DFT results

compound & functional & remark & result \\
\hline
non-crystalline Si$_{22.9}$La$_{14.6}$O$_{51.8}$N$_{10.6}$ & r²SCAN+rVV10 & a learned potential made the glass; this method failed its lab check; its conductivities tend to be low & Allen-Feldman thermal conductivity at 100 K 0.353 W m⁻¹ K⁻¹; Allen-Feldman thermal conductivity at 150 K 0.475 W m⁻¹ K⁻¹; Allen-Feldman thermal conductivity at 200 K 0.560 W m⁻¹ K⁻¹; Allen-Feldman thermal conductivity at 250 K 0.622 W m⁻¹ K⁻¹; Allen-Feldman thermal conductivity at 400 K 0.730 W m⁻¹ K⁻¹; Allen-Feldman thermal conductivity at 500 K 0.768 W m⁻¹ K⁻¹ \\
amorphous Zn65Al14Si13Sn8 oxide & r²SCAN+rVV10 & a learned potential made the glass; this method failed its lab check; its conductivities tend to be low & Allen–Feldman thermal conductivity κ$_{AF}$ at 300 K 0.734 W m⁻¹ K⁻¹; thermal diffusivity D at T = 300 K 0.285 mm²/s \\
non-crystalline Si$_{19.3}$La$_{14.3}$Ti$_{2.1}$O$_{64.3}$ & r²SCAN+rVV10 & a learned potential made the glass & Cahill-Pohl minimum thermal conductivity at 300 K 0.89 W m⁻¹ K⁻¹; high-temperature minimum thermal conductivity (Cahill model) 0.99 W m⁻¹ K⁻¹; longitudinal speed of sound 5.02 km/s; transverse sound velocity v$_{t}$ 2.64 km/s \\
non-crystalline indium-germanium-tellurium (14 at.% In, 11 at.% Ge and 75 at.% Te) & r²SCAN+rVV10 & a learned potential made the glass; this method failed its lab check; its conductivities tend to be low & Allen-Feldman thermal conductivity at 100 K 0.122 W m⁻¹ K⁻¹; Allen-Feldman thermal conductivity at 150 K 0.126 W m⁻¹ K⁻¹; Allen-Feldman thermal conductivity at 200 K 0.128 W m⁻¹ K⁻¹; Allen-Feldman thermal conductivity at 250 K 0.128 W m⁻¹ K⁻¹; Allen-Feldman thermal conductivity at 400 K 0.129 W m⁻¹ K⁻¹; Allen-Feldman thermal conductivity at 500 K 0.129 W m⁻¹ K⁻¹ \\